* gaseous LiBr: PBE0-D3(BJ) Li-Br internuclear separation (center-ligand) 2.170 Å, q_IAO of the central Li 0.86 e, q_Bader(Li), central atom 0.92 e